crystal, symmetry, theory, real permittivity ε′ at 633 nm, absorptive part ε_2 of the complex permittivity for 633 nm light
RhIr2Si2, P-3m1, r2SCAN meta-GGA, 2.7, 17
Se3Zr2, "P-31c, trigonal", r2SCAN meta-GGA, 1.9, 5.3
CdHgPo2, "R3m, rhombohedral", r2SCAN+rVV10, 7.9, 12
Sc4TiAl3, P4/mmm, r2SCAN meta-GGA, -1.3, 24
Ca2Ga6Ru, "P-3m1, trigonal", r2SCAN meta-GGA, -9.0, 23
VMoAl, Cmcm, r2SCAN meta-GGA, 3.2, 26
Ca3GaPd8, "R3m, rhombohedral", r2SCAN meta-GGA, -6.1, 17
Ca3Pd4Sr3, "Amm2, orthorhombic", r2SCAN meta-GGA, -5.8, 11
AgCa2N, "R3m, rhombohedral", r2SCAN meta-GGA, 5.6, 5.1
HfNi4Si2, "P42/mnm, tetragonal", r2SCAN meta-GGA, -6.8, 17
Br5C2La4, "Immm, orthorhombic", r2SCAN+rVV10, 7.4, 3.2
La4COS2, P2/m, r2SCAN meta-GGA, 1.2, 4.3
Bi5Ca2Sn, "Cmmm, orthorhombic", r2SCAN+rVV10, -23, 15
HfNSc2Zn, "P4/mmm, tetragonal", r2SCAN meta-GGA, 9.5, 17
Cu3Ir, "P4/nmm, tetragonal", r2SCAN meta-GGA, -14, 26
Ag6Ga2Sr, "P4/mmm, tetragonal", r2SCAN meta-GGA, -16, 11
CuPtSc2, "P4/mmm, tetragonal", r2SCAN meta-GGA, -5.7, 8.3
Au3LaSi, "I4mm, tetragonal", r2SCAN meta-GGA, -8.9, 12
CoGaNSr2, "P4/mmm, tetragonal", r2SCAN meta-GGA, 0.58, 8.2
Rh4SnY5, "P4/mmm, tetragonal", r2SCAN meta-GGA, -3.4, 12
Ba3Pt2Sr2, "C2/m, monoclinic", r2SCAN meta-GGA, -5.1, 9.3
TiZr8, "I4/mmm, tetragonal", r2SCAN meta-GGA, -6.2, 18
Ga6Mg2Ni, "C2/m, monoclinic", r2SCAN meta-GGA, -17, 31
Mg2Si2Sr, "I4/mmm, tetragonal", r2SCAN meta-GGA, 12, 17